DFT results

lutetium vacancy on the lutetium-terminated (010) face of LuSi in the CrB structure, ideal cut, lowest-energy termination
functional: DFT-r2SCAN
remark: this method missed its lab check on pure metals' adatoms; uses lower magnetic states in which it wasn't relaxed; this ideal face wouldn't be stable in equilibrium
diffusion barrier E_m along [001]: 2.82 eV
sum of formation and migration energies for diffusion along [001], stoichiometric composition at 300 °C: 3.27 eV
energy barrier to migration at right angles to [001]: 2.99 eV
activation energy Q for diffusion transverse to [001], formation plus migration, at exact stoichiometry and 300 °C: 3.44 eV

NbN (P-6m2), Co interstitial migration
functional: PBEsol on r²SCAN geometries
remark: not checked against measurements
migration energy for three-dimensional diffusion: 3.71 eV
solution energy at the highest saddle point, relative to bulk Co: 9.46 eV

cubic GaAs, F interstitial migration, path: the lowest for long-range travel, charge -1
functional: DFT-r2SCAN
E_mig: 1.05 eV

Mo2N (I4_1/amd), migration of the Mo vacancy, self-diffusion
functional: PBEsol on r²SCAN geometries
remark: not checked against measurements; the host's order may not be its lowest; the perfect host can distort, which makes this less sure; a lower path may be missing; activation energies built on it missed their lab check
diffusion barrier along [100]: 2.54 eV
upper bound on the migration barrier for three-dimensional diffusion: 2.54 eV

diffusion of the Ni vacancy along the Σ9 (221)[1-10] symmetric tilt grain boundary in CsCl-type NiAl
functional: DFT-r2SCAN
remark: not checked against measurements
diffusion barrier along [1-10]: 1.78 eV
diffusion barrier along [11-4]: 2.03 eV
migration barrier along the easiest direction, referenced to bulk: -1.02 eV
migration barrier in the easiest direction minus the bulk's, plus the segregation energy: -1.13 eV

monoclinic ZrO2, Sn interstitial migration, path: the lowest for long-range travel along one line, charge +4
functional: DFT-r2SCAN
remark: not checked against measurements
E_mig: 2.33 eV
migration volume (positive if pressure raises the barrier): 7.0 Å^3
dE_m/dε for in-plane biaxial strain, (001) plane (ε > 0 in tension): -79 meV/%
dE_m/dε (uniaxial stress ∥ [100], tensile ε > 0): -72 meV/%

Nb (Im-3m), Si interstitial migration
functional: DFT-r2SCAN
remark: not checked against measurements; activation energies built on it missed their lab check
migration energy for three-dimensional diffusion: 0.28 eV

diffusion of the O vacancy along the Σ5 (210)[001] symmetric tilt grain boundary in rock-salt MgO, charge 0
functional: DFT-HSE06
remark: not checked against measurements; not relaxed in its magnetic state
diffusion barrier along [001]: 2.95 eV
diffusion barrier along [1-20]: 3.24 eV
migration barrier along the easiest direction, referenced to bulk: -1.80 eV
migration barrier in the easiest direction minus the bulk's, plus the segregation energy: -2.36 eV

face-centered cubic Ir, vacancy-assisted diffusion of substitutional Ru on Ir sites, path: the lowest for long-range travel
functional: RPBE
E_mig: 2.66 eV

Ti3SiC2 (P6_3/mmc), Cu diffusing by the vacancy mechanism, on Si's site, paired with a vacancy of Si
functional: optB86b-vdW on r²SCAN geometries
remark: not checked against measurements; activation energies built on it missed their lab check
activation energy for migration within the (001) plane: 0.81 eV
E_saddle,max (solute hops) − E_min (solute–vacancy pair): 0.44 eV

the Zr adatom on Al/Zr-terminated L12 Al3Zr(111), ideal cut
functional: DFT-r2SCAN
remark: this method missed its lab check on pure metals' adatoms; its lowest form is Zr on Al's site plus Al adatom; uses lower magnetic states in which it wasn't relaxed
energy barrier to migration: 0.67 eV
diffusion activation energy including the defect formation energy, for the stoichiometric crystal at 300 °C: 3.27 eV
migration barrier counted from the lowest metastable state on its path: 0.26 eV
saddle-point energy relative to the unreconstructed defect: 0.39 eV

Sc adatom on the Al-terminated ScAl(100) surface (CsCl structure), ideal cut, lowest-energy termination
functional: DFT-r2SCAN
remark: this method missed its lab check on pure metals' adatoms; its lowest form is Sc on Al's site plus Al adatom; uses lower magnetic states in which it wasn't relaxed
energy barrier to migration: 0.78 eV
diffusion activation energy including the defect formation energy, for the stoichiometric crystal at 300 °C: 1.49 eV
saddle-point energy relative to the unreconstructed defect: 0.77 eV